Computed values

According to BEEF-vdW, a (0001)-cut slab of Mg3Bi2 (trimagnesium dibismuthide) (thickness ≈ 14 Å) has an ionization potential of 5.18 eV. At the r2SCAN meta-GGA level, a 2D sheet of SbTeCl (remark: doubtful) shows an ionization potential of 5.70 eV. At the BLYP level, a (0 0 1)-oriented surface of tetragonal Cu4CaP2 [P42/mnm, No. 136] (3.7 Å thick layer) shows an ionization potential of 3.56 eV. At the DFT (PBEsol) level, a (1 1 0)-oriented surface of orthorhombic AlRbS2 [Ama2, No. 40] (7.8 Å thick layer) shows an ionization potential of 5.37 eV. According to DFT-LDA, neutral v(S) (site 3 of 5) in a sheet of PtSn2S5Se (calculated in a cell of 27 atoms) (remark: doubtful) has an ionization potential of 5.64 eV. According to r2SCAN meta-GGA, the (100) surface of B3N2P [I-4m2] (5.5 Å film) has an ionization potential of 4.55 eV. At the sX-LDA level, a 2D sheet of trigonal Hf3S2SeTe3 [P31m, No. 157] (layer count 1) (remark: doubtful: this k-mesh is coarse for a metal) shows an ionization potential of 5.16 eV. At the r2SCAN meta-GGA level, the (100) surface of CdZn2Te3 [Cmc21] (13.1 Å film) shows an ionization potential of 5.61 eV.